Computed values

| Formula | Space group | Case | Method | Remark | Result |
|---|---|---|---|---|---|
| FeMnF4 | Pnc2 | - | r2SCAN+U and HSE06 | has imaginary modes | optical dielectric constant 2.36; refractive index n 1.54; linear birefringence 0.015; below-gap reflectance 0.045; electronic polarizability 5.64 Å³ per formula unit; highest LO frequency of the IR-active modes 514 cm^-1 |
| GaAl7O12 | R-3 | - | r2SCAN | - | average Ga vibrational frequency ωav 254 cm^-1; average Al vibrational frequency ωav 432 cm^-1; average O vibrational frequency ωav 537 cm^-1 |
| Ga3Sr3Ge2SbO14 | P321 | - | r2SCAN | - | maximum longitudinal piezoelectric stress coefficient 0.38 C/m²; maximum d33 over all directions 4.9 pC/N; highest piezoelectric d constant for shear deformation 9.7 pC/N; magnitude of the hydrostatic piezoelectric coefficient dh 0.0 pC/N; highest longitudinal piezoelectric coefficient g 48.8 mV m/N; largest squared thickness coupling factor 1.0 % |
| AuSbSe | Cm | - | r2SCAN+rVV10 | without LO-TO splitting | highest Γ-point phonon frequency 166 cm^-1 |
| La2GaSbO7 | Imma | at 300 K | r2SCAN | - | a-axis κph within one 100 nm crystallite 2.5 W/(m·K); lattice thermal conductivity along the b axis within a single 100 nm grain 2.9 W/(m·K); c-axis lattice thermal conductivity of a single 100 nm grain 2.3 W/(m·K) |
| V4MnSe8 | F-43m | - | r2SCAN | - | constant-volume specific heat capacity at 298 K 0.340 J/g·K |
| AcHICl | R3m | - | r2SCAN+rVV10 | without LO-TO splitting | highest Γ-point phonon frequency 981 cm^-1 |
| Bi2ZnBa2 | Ibam | p-type conduction | r2SCAN+SOC | The undoped crystal's own electrons and holes change the coefficient by 10 μV/K or more up to 10²⁰ per cm³ at 300 K, up to 10²⁰ at 600 K and up to 10²⁰ at 900 K, and the second set's often at heavier doping and lower temperature too. Those values hang on the overlap, and on giving electrons and holes the same relaxation time. r2SCAN can close a real gap. HSE06 gives these bands no gap | 900 K Seebeck coefficient when doped to 1e+18 carriers per cubic centimeter 18 μV K⁻¹; 900 K Seebeck coefficient when doped to 1e+19 carriers per cubic centimeter 21 μV K⁻¹; 900 K Seebeck coefficient when doped to 1e+20 carriers per cubic centimeter 51 μV K⁻¹; 900 K Seebeck coefficient when doped to 1e+21 carriers per cubic centimeter 57 μV K⁻¹ |
| NiLa2Sb4 | P-4m2 | - | PBEsol+SOC | - | a-axis resistivity at room temperature 29 μΩ cm; resistivity ρc at room temperature 270 μΩ cm |
| MgCa2BaSi2O8 | P-3 | p-type conduction | HSE06+SOC | The holes are so heavy that they may hop rather than move in bands, which the calculation assumes | 300 K Seebeck coefficient when doped to 1e+18 carriers per cubic centimeter 772 μV K⁻¹; 300 K Seebeck coefficient when doped to 1e+19 carriers per cubic centimeter 574 μV K⁻¹; 300 K Seebeck coefficient when doped to 1e+20 carriers per cubic centimeter 377 μV K⁻¹; 300 K Seebeck coefficient when doped to 1e+21 carriers per cubic centimeter 189 μV K⁻¹ |
| CdI2-type VI2 | - | - | r2SCAN+U+rVV10 and HSE06 | - | highest LO frequency of the IR-active modes 222 cm^-1 |
| CaBi2RuO6 | C2 | - | r2SCAN and HSE06 | - | static k value 50.4 |
| CaIn2F8 | C2/m | - | r2SCAN | - | electron–LO-phonon coupling constant αe 4.32; electron polaron binding energy 204 meV; e⁻ polaron eff. mass 1.7 m_0; averaged LO-phonon energy ELO 44 meV |
| W2CuYO8 | P-1 | - | r2SCAN | - | optical dielectric constant 5.06; phonon contribution to the static permittivity 12.1; refractive index n 2.25; linear birefringence 0.349; below-gap reflectance 0.148; electronic polarizability 21.2 Å³ per formula unit |
| AlCo2O4 | Imma | T/K = 600 | r2SCAN+U | - | median mean free path of heat carriers 48 nm; median group velocity of heat-carrying phonons 4.3 km/s; median phonon lifetime (heat-carrying modes) 10 ps |
| CsIO3 | R3m | - | r2SCAN | - | vibrational contribution to the free energy at 50 K 50 meV atom⁻¹; vibrational contribution to the free energy at 100 K 45 meV atom⁻¹; vibrational contribution to the free energy at 200 K 24 meV atom⁻¹; vibrational contribution to the free energy at 298 K -6 meV atom⁻¹; vibrational contribution to the free energy at 600 K -134 meV atom⁻¹; vibrational contribution to the free energy at 1000 K -362 meV atom⁻¹ |
| scheelite-type PrAsO4 | - | - | r2SCAN | - | rms thermal displacement of Pr atoms parallel to c at 298 K 0.062 Å; rms displacement of Pr perpendicular to c at 298 K 0.068 Å; rms thermal displacement of As atoms parallel to c at 298 K 0.065 Å; rms displacement of As perpendicular to c at 298 K 0.059 Å; rms thermal displacement of O atoms parallel to c at 298 K 0.085 Å; rms displacement of O perpendicular to c at 298 K 0.085 Å |
| Na3SbO4 | P2/c | T/K = 300 | r2SCAN | - | lattice thermal conductivity 3.3 W/(m·K); isotopically pure lattice thermal conductivity 3.3 W/(m·K); lattice contribution to the thermal conductivity with 100 nm grains 2.5 W/(m·K); thermal diffusivity of the lattice 1.2 mm²/s; isochoric heat capacity Cv 2.74 MJ/(m³ K); mode-heat-capacity-weighted average anharmonic linewidth as a percentage of frequency 3.0 |
| PdSrO3 | Cmcm | - | r2SCAN | - | per-axis rms displacement of Sr atoms from equilibrium at 298 K 0.070 Å; per-axis rms displacement of Pd atoms from equilibrium at 298 K 0.053 Å; per-axis rms displacement of O atoms from equilibrium at 298 K 0.072 Å |
| AlInSe2 | I4/mcm | p-type conduction | r2SCAN+SOC | The undoped crystal's own electrons and holes change the coefficient by 10 μV/K or more up to 10²¹ per cm³ at 300 K, up to 10²¹ at 600 K and up to 10²¹ at 900 K, and the second set's often at heavier doping and lower temperature too. Those values, of which some even have their sign reversed, hang on the overlap, and on giving electrons and holes the same relaxation time. r2SCAN can close a real gap. HSE06 gives these bands no gap | largest ratio of power factor to scattering time at room temperature 8.9 ×10¹⁰ W/(m K² s); largest ratio of power factor to scattering time at 600 K 23 ×10¹⁰ W/(m K² s); largest ratio of power factor to scattering time at 900 K 33 ×10¹⁰ W/(m K² s) |
| MgB9N | R-3m | Mg 2p core level, reference: magnesium, in space group 194 | r2SCAN | - | EB measured from E_VBM 50.84 eV; shift in binding energy 1.34 eV; initial-state contribution to the binding energy shift -0.06 eV; final-state part of the XPS binding energy shift 1.40 eV |
| Ca4GeSi | R-3m | T/K = 300 | r2SCAN | - | ω at 50% κph accumulation (100 nm grains) 92 cm^-1; ω at 90% κph accumulation (100 nm grains) 170 cm^-1 |
| DyLiS2 | R-3m | electron transport | HSE06 | - | 900 K Seebeck coefficient when doped to 1e+18 carriers per cubic centimeter -653 μV K⁻¹; 900 K Seebeck coefficient when doped to 1e+19 carriers per cubic centimeter -455 μV K⁻¹; 900 K Seebeck coefficient when doped to 1e+20 carriers per cubic centimeter -261 μV K⁻¹; 900 K Seebeck coefficient when doped to 1e+21 carriers per cubic centimeter -100 μV K⁻¹ |
| ZnIrRhHf | F-43m | - | PBEsol+SOC | - | electron-phonon interaction constant λel-ph 0.07; partial λ of the lowest three phonon branches relative to λ_tot 57 %; superconducting critical temperature Tc 0.00 K; anisotropic superconducting transition temperature 0.00 K; phonon-enhanced Sommerfeld coefficient 1.0 mJ/(K² mol of formula units); total density of states at EF (spin up + spin down) 0.10 per eV per atom |
| TaCu2AgSe4 | P-42m | T/K = 600 | r2SCAN+rVV10 | - | a-axis κph within one 100 nm crystallite 1.3 W/(m·K); lattice thermal conductivity along the b axis within a single 100 nm grain 1.3 W/(m·K); c-axis lattice thermal conductivity of a single 100 nm grain 0.85 W/(m·K) |
| RbOH·H2O | Cmc21 | p-type conduction | HSE06+SOC | The holes are so heavy that they may hop rather than move in bands, which the calculation assumes | 900 K Seebeck coefficient when doped to 1e+18 carriers per cubic centimeter 932 μV K⁻¹; 900 K Seebeck coefficient when doped to 1e+19 carriers per cubic centimeter 733 μV K⁻¹; 900 K Seebeck coefficient when doped to 1e+20 carriers per cubic centimeter 535 μV K⁻¹; 900 K Seebeck coefficient when doped to 1e+21 carriers per cubic centimeter 336 μV K⁻¹ |
| AlGaSb2 | P-4m2 | p-type conduction | HSE06+SOC | - | 300 K Seebeck coefficient when doped to 1e+18 carriers per cubic centimeter 410 μV K⁻¹; 300 K Seebeck coefficient when doped to 1e+19 carriers per cubic centimeter 219 μV K⁻¹; 300 K Seebeck coefficient when doped to 1e+20 carriers per cubic centimeter 76 μV K⁻¹; 300 K Seebeck coefficient when doped to 1e+21 carriers per cubic centimeter 27 μV K⁻¹ |
| antifluorite Li2Te | Fm-3m | - | r2SCAN | - | average Li vibrational frequency ωav 278 cm^-1; average Te vibrational frequency ωav 86 cm^-1 |
| Li3YB2O6 | P21/c | - | r2SCAN | - | phonon cut-off frequency ν_max 1429 cm^-1; highest LO phonon frequency at Γ 1429 cm^-1; centroid of the phonon DOS 519 cm^-1; TD derived from the average phonon frequency 995 K; largest phonon DOS gap 228 cm^-1; vibrational energy at 0 K 96.5 meV atom⁻¹ |
| K2NiF4-type ZnK2F4 | - | electron transport | r2SCAN+SOC | - | 300 K Seebeck coefficient when doped to 1e+18 carriers per cubic centimeter -411 μV K⁻¹; 300 K Seebeck coefficient when doped to 1e+19 carriers per cubic centimeter -220 μV K⁻¹; 300 K Seebeck coefficient when doped to 1e+20 carriers per cubic centimeter -72 μV K⁻¹ |
| Ba3(PSe4)(PO4) | P-1 | - | r2SCAN+SOC | - | S (undoped, 900 K) -286 μV K⁻¹ |
| thortveitite-type In2Si2O7 | - | T/K = 300 | r2SCAN | - | median mean free path of heat carriers 57 nm; median group velocity of heat-carrying phonons 3.4 km/s; median phonon lifetime (heat-carrying modes) 14 ps |